Calculated properties

At the r2SCAN level, tetragonal ZnCuBa2O4 (P4/mmm, no. 123) shows an elastic stiffness constant C11 of 148 GPa, an elastic stiffness constant C12 of 56.7 GPa, an elastic stiffness constant C13 of 39.8 GPa, an elastic stiffness constant C33 of 108 GPa, an elastic stiffness constant C44 of 11.5 GPa and an elastic stiffness constant C66 of 47.0 GPa.

At the r²SCAN+U level, orthorhombic iron antimonate (Cmmm, no. 65) shows an elastic stiffness constant C44 of 100 GPa, an elastic stiffness constant C55 of 117 GPa and an elastic stiffness constant C66 of 45.0 GPa.

At the r2SCAN level, Ag2IrO4 (C2/m) shows an elastic stiffness constant C11 of 171 GPa, an elastic stiffness constant C12 of 80.5 GPa, an elastic stiffness constant C13 of 103 GPa, an elastic stiffness constant C22 of 230 GPa, an elastic stiffness constant C23 of 92.4 GPa and an elastic stiffness constant C33 of 195 GPa.

At the r2SCAN level, cubic GaHfPd2 (Fm-3m, no. 225) shows an elastic stiffness constant C11 of 178 GPa, an elastic stiffness constant C12 of 165 GPa and an elastic stiffness constant C44 of 23.4 GPa.

At the r²SCAN+U level, Ba2Ce(CO3)3F (P21/m) shows an elastic stiffness constant C44 of 38.9 GPa, an elastic stiffness constant C55 of 25.9 GPa, an elastic stiffness constant C66 of 28.0 GPa, an elastic stiffness constant C15 of -7.6 GPa, an elastic stiffness constant C25 of -4.9 GPa and an elastic stiffness constant C35 of -2.9 GPa.

At the r2SCAN level, monoclinic Cu2Pd2Ta (C2/m, no. 12) shows an elastic stiffness constant C44 of 112 GPa, an elastic stiffness constant C55 of 59.3 GPa, an elastic stiffness constant C66 of 114 GPa, an elastic stiffness constant C15 of 8.1 GPa, an elastic stiffness constant C25 of -0.5 GPa and an elastic stiffness constant C35 of -26.3 GPa.

According to r²SCAN+rVV10, K4Ta2S11 (P-1) has an elastic stiffness constant C44 of 9.1 GPa, an elastic stiffness constant C55 of 6.7 GPa, an elastic stiffness constant C66 of 6.4 GPa, an elastic stiffness constant C14 of -2.5 GPa, an elastic stiffness constant C15 of -1.4 GPa and an elastic stiffness constant C16 of -1.2 GPa.

At the r2SCAN level, monoclinic Ag6F5 (C2/m, no. 12) shows an elastic stiffness constant C46 of 2.3 GPa.

According to r2SCAN, rhombohedral BiLaCa2O6 (R-3, no. 148) has an elastic stiffness constant C15 of -8.1 GPa.

At the r²SCAN+rVV10 level, monoclinic La4AsTe2Se (P2/m, no. 10) shows an elastic stiffness constant C11 of 110 GPa, an elastic stiffness constant C12 of 34.1 GPa, an elastic stiffness constant C13 of 51.7 GPa, an elastic stiffness constant C22 of 111 GPa, an elastic stiffness constant C23 of 51.8 GPa and an elastic stiffness constant C33 of 94.3 GPa.

At the r2SCAN level, orthorhombic MnSr4N4 (Pnma, no. 62) shows an elastic stiffness constant C44 of 39.3 GPa, an elastic stiffness constant C55 of 28.9 GPa and an elastic stiffness constant C66 of 31.6 GPa.

At the r2SCAN level, cubic Ru3ZrC (Pm-3m, no. 221) shows an elastic stiffness constant C11 of 542 GPa, an elastic stiffness constant C12 of 144 GPa and an elastic stiffness constant C44 of 149 GPa.